| Formula | Case | Method | Remark | Result |
|---|---|---|---|---|
| a regular Si-O bond near the interface of monoclinic HfO2(001) on amorphous SiO2 | 0.6 Å into the amorphous SiO2 from interface 2, total charge 0, reaction: Si-O + H2 → Si-H + H-O | r²SCAN+rVV10 + transition-state theory with a kT/h prefactor | one path at one site in one model; the bonds that change differ from those named; not checked against measurements | decadic logarithm of the forward rate constant in 1/s, corrected for zero-point energy, at 125 °C -27.2; decadic logarithm of the forward rate constant in 1/s, corrected for zero-point energy, at 400 °C -10.6; log10 k<sub>r</sub> (s⁻¹, ZPE-corrected, T = 125 °C) 3.3; log10 k<sub>r</sub> (s⁻¹, ZPE-corrected, T = 400 °C) 7.5 |
| Si<sub>0.5</sub>Ge<sub>0.5</sub>(001)/SiO<sub>2</sub> interface with Si<sub>0.5</sub>Ge<sub>0.5</sub> pseudomorphically strained to Si | Si dangling bond (backed by two Si and one Ge, a centre of the Pb family) near the interface, 0.9 Å into the Si0.5Ge0.5 from interface 1, total charge 0, reaction: Si-H + HF → Si-F + H2 | RPBE + transition-state theory with a kT/h prefactor | one path at one site in one model; not checked against measurements | decadic logarithm of the forward rate constant in 1/s, corrected for zero-point energy, at 125 °C -3.1; decadic logarithm of the forward rate constant in 1/s, corrected for zero-point energy, at 400 °C 3.7 |
| an O vacancy near the interface of amorphous Al2O3 on amorphous SiO2 | 0.5 Å into the amorphous SiO2 from interface 1, total charge +2, reaction: H in the O vacancy + H on a nearby anion → the vacancy + H2 | r²SCAN + transition-state theory with a kT/h prefactor | one path at one site in one model; an end point may not be fully relaxed; not checked against measurements | decadic logarithm of the forward rate constant in 1/s, corrected for zero-point energy, at 125 °C -3.8; decadic logarithm of the forward rate constant in 1/s, corrected for zero-point energy, at 400 °C 3.3 |
| an O vacancy near the interface of Al-doped HfO2/SiO2 on Si(001) | 0.8 Å into the amorphous SiO2 from interface 2, the first interface of SiO2 with HfO2, total charge 0, reaction: Si-Si + H2 → Si-H + H-Si | HISS + transition-state theory with a kT/h prefactor | one path at one site in one model; an end point may not be fully relaxed; may include a change elsewhere in the stack; more than one step, with one saddle converged; not checked against measurements | decadic logarithm of the forward rate constant in 1/s, corrected for zero-point energy, at 125 °C -23.7; decadic logarithm of the forward rate constant in 1/s, corrected for zero-point energy, at 400 °C -8.5 |
| regular Si-O bond near the interface of amorphous SiO<sub>2</sub> on β-Ga<sub>2</sub>O<sub>3</sub>(-201) | 1.7 Å into the amorphous SiO2 from interface 1, total charge 0, reaction: Si-O + H2 → Si-H + H-O | r²SCAN+rVV10 + transition-state theory with a kT/h prefactor | one path at one site in one model; the bonds that change differ from those named; an end point may not be fully relaxed; more than one step, with one saddle converged; the reactants have a lower arrangement; not checked against measurements | decadic logarithm of the forward rate constant in 1/s, corrected for zero-point energy, at 125 °C -2.3; decadic logarithm of the forward rate constant in 1/s, corrected for zero-point energy, at 400 °C 4.1 |
| an O vacancy near the interface of SiO2 on the polar faces of 4H-SiC | 3.1 Å into the amorphous SiO2 from interface 1, the Si face, (0001), of 4H-SiC against SiO2, total charge 0, reaction: Si-Si + a free H atom → Si• + H-Si, or a bridge of H | HISS + transition-state theory with a kT/h prefactor | one path at one site in one model; the reactants have a lower arrangement; not checked against measurements | decadic logarithm of the forward rate constant in 1/s, corrected for zero-point energy, at 125 °C -2.7; decadic logarithm of the forward rate constant in 1/s, corrected for zero-point energy, at 400 °C 3.9 |
| SiO2 on Si0.75Ge0.25(110) strained to Si | Si dangling bond (backed by three Si, a centre of the Pb family) near the interface, 0.9 Å into the Si0.75Ge0.25 from interface 1, total charge 0, reaction: Si-H + HF → Si-F + H2 | r²SCAN+rVV10 + transition-state theory with a kT/h prefactor | one path at one site in one model; not checked against measurements | decadic logarithm of the forward rate constant in 1/s, corrected for zero-point energy, at 125 °C -6.1; decadic logarithm of the forward rate constant in 1/s, corrected for zero-point energy, at 400 °C 1.9; log10 k<sub>r</sub> (s⁻¹, ZPE-corrected, T = 125 °C) -14.3; log10 k<sub>r</sub> (s⁻¹, ZPE-corrected, T = 400 °C) -2.9 |